r²SCAN run on ZrMoN2 [P-6m2], (11-20) surface, 4.5 Å film (remark: doubtful: the gap is so narrow that the bands may be crossed or inverted) finished: computed smallest direct gap = 0.411 eV